[r²SCAN+rVV10] monoclinic C₂H₂N₈O₃Pb in C2/c, #15: Pugh's ductility index (B/G) = 2.24, longitudinal speed of sound = 4.47 km s⁻¹, shear wave velocity = 2.37 km s⁻¹, average speed of sound = 2.65 km s⁻¹, Debye temperature (ΘD) = 361 K, κ_min = 1.1 W m-1 K-1
[r2SCAN meta-GGA] FePt3Cu2 in Cmmm: G = 77.3 GPa, Young's modulus of elasticity = 207 GPa, Poisson's coefficient ν = 0.34, crystallographic density Dx = 15.6 g/cc, bulk modulus B = 215 GPa, universal elastic anisotropy index = 1.0
[r2SCAN meta-GGA] orthorhombic GaY₃Se₂ in Immm, #71: G = 46.3 GPa, Young's modulus of elasticity = 114 GPa, Poisson's coefficient ν = 0.24, crystallographic density Dx = 5.55 g/cc, bulk modulus B = 72.2 GPa, universal elastic anisotropy index = 1.0
[r2SCAN meta-GGA] tetragonal Ti₂Zr₂Sc in P4/mbm, #127: L* (CIELAB colour) = 82, CIELAB a* = 1, b* = 1, C* value in CIELAB color space = 1
[r²SCAN+U shifted to the HSE06 gap] monoclinic CrAg₂F₇ in C2/c, #15: RI at 589 nm (vibration direction 9° from a) = 0.99, 589 nm index of refraction with vibration direction nearly normal to (001) = 1.72, refractive index along the b axis at 589 nm = 2.20
[r²SCAN+rVV10] triclinic C₁₁H₁₂O₄ in P-1, #2: me* (DOS) = 9.5 m_0, effective DOS Nc (T = 300 K) = 7.4e+20 cm^-3, energy separation between the two lowest conduction bands = 0.00 eV, effective mass of a hole (m*h) = 9.0 m_0, effective hole mass for density of states calculations = 9.0 m_0, effective density of states in the valence band at 300 K = 6.8e+20 cm^-3
[r²SCAN shifted to the HSE06 gap] monoclinic IrRb₄O₄ in C2/m, #12: RI at 589 nm (vibration direction 29° from a) = 1.73, principal refractive index at 589 nm (33° from b) = 2.04, RI at 589 nm (54° from the c axis) = 2.05
[r2SCAN meta-GGA] orthorhombic In₅RuSc₆ in Cmmm, #65: ε′(633 nm) = 0.82, imaginary part of the dielectric function at 633 nm = 20
[r2SCAN meta-GGA] tetragonal Au₂Ag₂Sb in P4/mbm, #127: g(EF) = 0.33 per eV per atom
[r²SCAN+rVV10] orthorhombic TiZrRb₂S₅ in Cmc2₁, #36: ΔE_hull = 54 meV/atom, cohesive energy = 4.73 eV per atom, crystallographic density Dx = 3.14 g/cc
[r²SCAN+rVV10] monoclinic GaLiBr₃ in P2₁/m, #11: Pugh's ductility index (B/G) = 1.66, longitudinal speed of sound = 2.87 km s⁻¹, shear wave velocity = 1.66 km s⁻¹, average speed of sound = 1.84 km s⁻¹, Debye temperature (ΘD) = 184 K, κ_min = 0.39 W m-1 K-1
[r2SCAN meta-GGA] tetragonal GaPt₉Zr₂ in P4/mmm, #123: Bader partial charge averaged over Zr sites = 1.96 e, Bader partial charge averaged over Pt sites = -0.54 e, Bader partial charge averaged over Ga sites = 0.95 e
[r²SCAN+rVV10] hexagonal BiK₃ in P6₃cm, #185: band gap pressure coefficient = 110 meV/GPa, calculated volume deformation potential of the band gap aV = -1.32 eV, calculated aV (lowest direct gap) = -1.71 eV, bulk modulus B = 12.0 GPa
[r2SCAN meta-GGA] NiZnGa in Amm2: average Bader volume of Ni = 13.0 Å3, average Bader volume of Zn = 14.7 Å3, average Bader volume of Ga = 16.6 Å3
[r2SCAN meta-GGA] monoclinic LaS₂H in P2₁/m, #11 (remark: elastically unstable): C44 = -1.2 GPa, C55 = 19.1 GPa, C66 = 27.4 GPa, C15 = 0.5 GPa, C25 = 1.3 GPa, C35 = -2.8 GPa
[r2SCAN meta-GGA] trigonal Ga₂Ni₂Si in P-3m1, #164 (remark: metallic, and in good metals electrons carry most of the heat): Pugh's ductility index (B/G) = 1.94, longitudinal speed of sound = 6.08 km s⁻¹, shear wave velocity = 3.36 km s⁻¹, average speed of sound = 3.74 km s⁻¹, Debye temperature (ΘD) = 474 K, κ_min = 1.3 W m-1 K-1